First-principles data

Task: estimate the r2SCAN result for interstitial H in amorphous Ga-Zn oxide (Ga:Zn = 1:5) (150-atom sample no. 2, Fermi level at the conduction band minimum, against ½H2) (remark: a learned potential made the glass; the activation energy is too high, to judge by measurements).
Answer: lowest formation energy plus long-range migration barrier (charge +1) 0.18 eV

Q: What does rev-vdW-DF2 give for an ordered monolayer of C6H6O (R-OH → RO* + ½ H2, R = phenyl) on pristine Mo(110) (4.77 molecules per nm², 2 per cell) (remark: this kind of calculation missed its lab check; such changes were mostly too negative)?
A: The change in work function on coating is -1.54 eV.

Q: What does DD-PBE0 give for interstitial chlorine in amorphous indium gallium zinc oxide (In:Ga:Zn = 5:1:6) (at a site where it rests at charge -1 as a chloride ion, with Cl bonded to Zn at 2.34 Å, Zn at 2.43 Å, Zn at 2.51 Å, Fermi level at the conduction band minimum, against ½Cl2) (remark: a learned potential made the glass; not checked against measurements; one site in one model; includes a lasting rearrangement of the glass)?
A: The formation energy (charge -1) is -1.12 eV.

Task: estimate the DD-PBE0 on HSE06 geometries result for a Pt_C center in cubic diamond (C) (charge -2, spin 1, about C3v symmetry, nucleus: C with 4 C at 1.54 to 1.56 Å, 2.98 Å from the atom with the most spin, mean of 3 alike) (remark: the ground state is unsure).
Answer: isotropic ¹³C hyperfine coupling a 5.70 MHz, axial ¹³C hyperfine coupling b (A∥ = a + 2b) -0.47 MHz and net spin on the atom (in its Voronoi cell) 0.017 electrons

Task: estimate the r2SCAN result for O_i–P_Si in beta-Si3N4 (charge 0, Cs symmetry, local vibrational mode: the 3rd highest of 3, mostly of atoms other than the defect's P and O, in a phonon gap).
Answer: share of the mode's kinetic energy (on an N 1.69 Å from the defect's P, the higher in share of 2 such) 0.28, share of the mode's kinetic energy (on an N 1.69 Å from the defect's P, the lower in share of 2 such) 0.27, share of the mode's kinetic energy (on an N 1.66 Å from the defect's P) 0.13 and share of the mode's kinetic energy (on the defect's P) 0.06

Q: What does r2SCAN+rVV10 give for the band of the Si-Si stretch of SiH bonded to two Cl and Si (mixed with the motion of the slab's own bonds; symmetric Si-Cl stretch of Cl bonded to Si; one mode per cell) at the reacting site after the step SiHCl3(g) → SiHCl2* + Cl* (at the two atoms of one dimer (bare Si and bare Si)) on Si(001)-2×1 with all other surface sites capped by Cl (2.4 nm² cell) (remark: the product may have lower forms; less sure, as it couples to atoms that were held)?
A: The share of the named motion in the band is 43 %.

Q: What does r2SCAN on HSE06 geometries give for Al-site Bi in alpha-aluminium oxide (R-3c, no. 167) (charge -1, spin 1/2, about C3 symmetry, nucleus: Al with 6 O at 1.80 to 1.99 Å, 3.92 Å from the atom with the most spin, mean of 3 alike)?
A: The quadrupole coupling eQVzz/h of ²⁷Al is -5.01 MHz and the net spin on the atom (in its Voronoi cell) is 0.002 electrons.

Task: estimate the PBEsol result for HfO2 (polar orthorhombic, No. 29) doped with Al and Ta on 6.25% and 6.25% of the cation sites respectively (clamped to the polar phase's (001) plane at -2% biaxial strain, in its own lowest orientation, one quasi-random Hf28Al2Ta2O64 cell) (remark: not checked against measurements).
Answer: shortest edge of the pseudocubic cell 4.881 Å, middle edge of the pseudocubic cell 5.125 Å and longest edge of the pseudocubic cell 5.242 Å

Q: What does rev-vdW-DF2//r2SCAN+rVV10 give for the reaction Y(NMe2)2* + F* + Ga(NMe2)3(g) → Y(NMe2)3* + GaF(NMe2)2(g) at a top Y atom (originally bonded to 3 O and 3 F) on fluorinated bixbyite Y2O3(111), with 3.1 F per nm² (1.94 nm² cell) (remark: not checked against measurements; a state may be metastable)?
A: The reaction energy of the ligand's uptake is 1.62 eV.

Q: What does rev-vdW-DF2 give for the dissociation of adsorbed SiH3Cl into adsorbed SiH3 and Cl on Co/Si-terminated CoSi(100) at a preadsorbed Si coverage of 13.7 nm⁻² (1.17 nm² cell)?
A: The Si-Cl distance in the transition state (breaking bond) is 2.34 Å, the magnitude of the transition state's imaginary frequency (rigid slab) is 136 cm-1, the net Bader charge on the adsorbate in the transition state is -0.21 e and the zero-point correction to the forward barrier is -0.02 eV.

Q: What does PBEsol ΔSCF on r2SCAN geometries give for a Ti atom (bonded to 2 C at 2.19 to 2.21 Å, 3 Al at 2.64 to 2.93 Å and 1 Hf at 3.23 Å; bonded to the added C; in the electrode's outer plane) at C on O's site (1.5 Å outside the electrode's outer plane) in a stack of m-HfO2(001) between two Ti3AlC(001) contacts (remark: atoms' shifts narrowly missed their lab check; one small model of the interface; atoms move off their sites; the stack's own moments are left out)?
A: The core-level Ti 2p binding-energy shift (relative to the same atom without the defect) is -0.21 eV, the initial-state part of the Ti 2p shift (relative to the same atom without the defect) is -0.28 eV and the final-state (screening) part of the Ti 2p shift (relative to the same atom without the defect) is 0.07 eV.

Q: What does r2SCAN give for C on N's site in a stack of monoclinic HfO2(010) between TiN(001) electrodes with 7.5 more O per nm² (in the electrode's outer plane at interface 1, at a site bonded to 5 Ti, 9.4×10¹³ per cm²) (remark: one site in one model)?
A: The length of the C atom's shortest bond, to Ti is 2.080 Å and the Bader charge of the C atom is -1.65 e.

Task: estimate the LC-ωPBE-D3(BJ)/SMD//B3LYP-D4 result for the reaction in which Br2 in water oxidizes the aluminum–arsenic bond of the AlAs model cluster AlCl2(H2O)-AsH2 (3 further explicit waters, etchant at 1 mol/L, multistep oxidation) (remark: this method missed its lab check; the change with temperature is unreliable; rough, as its top isn't a saddle; the metal has fewer neighbors than in many solids, so may react far more easily than its film; the metal may hold too few waters; ωB97M-V's barriers on metals are below measured ones).
Answer: log10 of the Eyring rate per bond in s⁻¹ (80 °C, 1 mol/L of etchant) 10.5

Q: What does HSE06 on r2SCAN geometries give for an extra In atom in amorphous Ta3N5 (charge +3, Fermi level at mid-gap, mean over cells' lowest sites) (remark: not checked against measurements; a learned potential made the glass)?
A: The solution energy (against a free In atom) is -3.88 eV.

Q: What does ωB97M-V//ωB97X-D3(BJ) give for the reactant complex (RC) for the ligand-exchange reaction MoH2Cl2 + BH3 → MoH3Cl + BH2Cl in the gas phase (triplet) (remark: not checked against measurements)?
A: The enthalpy at 298 K relative to the separated reactants is -151.2 kJ/mol.

Q: What does harmonic transition-state theory on rev-vdW-DF2 give for the reaction Ru(chd)(CO)3* → Ru(CO)3* + chd* on Al-terminated RuAl(100) precovered with 16.1 H per nm² (1.61 nm² cell, chd: 1,3-cyclohexadiene) (remark: this method missed its lab check on clean surfaces' barriers; a lower path may have been missed; only an estimate, as no saddle converged; may be too fast, as any rise to the separated fragments isn't counted)?
A: The log10 of the forward rate constant in s⁻¹ (200 °C) is 1.1, the log10 of the forward rate constant in s⁻¹ (300 °C) is 3.4, the log10 of the forward rate constant in s⁻¹ (400 °C) is 5.1 and the log10 of the reaction probability per collision from the gas (300 °C, if the layer doesn't block it) is 0.0.

Q: What does r2SCAN+rVV10 give for the reaction WF6 → WF5* + F* (dissociative adsorption) on bare Al(111) surface (1.10 nm² cell) (remark: this method missed its lab check on barriers; a higher saddle may lie on the way; the saddle covers only a later part of the step)?
A: The activation barrier (from the adsorbed state) is 0.18 eV, the transition-state energy (relative to the separated reactants) is -1.42 eV and the overall barrier (largest rise from any state to a later one) is 0.18 eV.

Task: estimate the r2SCAN with HSE06 band edges result for a Cr_Ga center in luzonite Ga0.75Al0.25As (P-43m, No. 215) (an ordered alloy) (remark: less sure for a partly filled d or f shell; a charge may not be stable; this method missed its lab check).
Answer: transition level above valence band (-1/-2) 1.60 eV and transition level below conduction band (-1/-2) 0.07 eV

Task: estimate the HISS result for a N_O center in hexagonal La2O3 (net spin 1 μB at charge +6 and 0 μB at charge +5, in a metastable form at charge +5) (remark: it has rearranged away from the named sites; one charge is never the lowest (negative U); an unsure charge correction; such values missed their lab check).
Answer: vertical emission energy if radiative (electron capture at charge +6) 3.13 eV

Q: What does G0W0@ωB97X-D3(BJ)//ωB97X-D3(BJ) give for gaseous ScCl2(NMe2) (name: dichloro(dimethylamido)scandium) (remark: not checked against measurements)?
A: The binding energy of occupied level 1 (counted from the highest, with levels of like energy grouped) is 9.2 eV, the binding energy of occupied level 2 (counted from the highest, with levels of like energy grouped) is 11.4 eV, the binding energy of occupied level 3 (counted from the highest, with levels of like energy grouped) is 11.5 eV, the binding energy of occupied level 4 (counted from the highest, with levels of like energy grouped) is 11.7 eV, the binding energy of occupied level 5 (counted from the highest, with levels of like energy grouped) is 12.1 eV and the binding energy of occupied level 6 (counted from the highest, with levels of like energy grouped) is 12.1 eV.

Q: What does r2SCAN give for Be in solid solution in RuSi (Pm-3m, No. 221) (rich limits set by the pure elements or spontaneous vacancies, ignoring other compounds) (remark: not checked against measurements)?
A: The equilibrium activation energy of diffusion as an interstitial, from its most stable site (Ru-rich) is 5.69 eV and the equilibrium activation energy of diffusion as an interstitial, from its most stable site (Si-rich) is 5.42 eV.

Task: estimate the G0W0@ωB97X-D3(BJ)//ωB97X-D3(BJ) result for gaseous TaCl4 (name: tantalum tetrachloride) (remark: not checked against measurements).
Answer: binding energy of occupied level 7 (counted from the highest, with levels of like energy grouped) 13.7 eV, binding energy of occupied level 8 (counted from the highest, with levels of like energy grouped) 14.1 eV, binding energy of occupied level 9 (counted from the highest, with levels of like energy grouped) 14.6 eV, binding energy of occupied level 10 (counted from the highest, with levels of like energy grouped) 25.1 eV and binding energy of occupied level 11 (counted from the highest, with levels of like energy grouped) 25.4 eV

Q: What does r2SCAN with half a core hole give for an O atom (neighbours Zn at 1.97 Å (which has 4 O), In at 2.10 Å (5 O), Zn at 2.10 Å (4 O), In at 2.33 Å (6 O); 1.61 Å from the defect) at an O vacancy (charge +2; the missing O was bonded to 1 In and 2 Zn; nearest metals Zn at 2.0 Å, Zn at 2.1 Å, In at 2.3 Å, Zn at 3.2 Å and In at 3.6 Å) in amorphous In-Zn oxide (In:Zn = 5:1) (remark: such values missed their lab check; a learned potential made the glass)?
A: The shift of the onset of the O K-edge absorption (relative to the same atom without the defect) is 0.18 eV and the shift of the centroid of the O K-edge absorption (relative to the same atom without the defect) is 0.82 eV.

Q: What does RPBE give for an isolated nickel adatom on the (111) surface of silver subjected to 3% tensile biaxial strain (remark: the same calculation in r2SCAN+rVV10 missed its lab check on metal adatoms)?
A: The adsorption energy from the free atom (negative if bound) is -2.095 eV.